{"formula": "bare m-HfO2(-111) surface", "case": "surface Hf atom (bonded to 6 O, and to N of the adsorbate; 1.3 Å below the adsorbate-free surface's top heavy atom) beside intact adsorbed NMe3, coverage 0.76 per nm²", "xc": "HSE06 ΔSCF on r2SCAN+rVV10 geometries", "remark": "its lab check passed, but had no case like this; less sure for a transition metal in a compound", "EB(Hf 4f7/2) − EB(substrate Hf 4f7/2) [eV]": 0.08}